{"formula": "Ti5Si3(0001)/hexagonal Si3N4(0001)", "xc": "r²SCAN+rVV10", "shortest distance across [Å]": 2.10, "interface dipole [eV]": -1.23}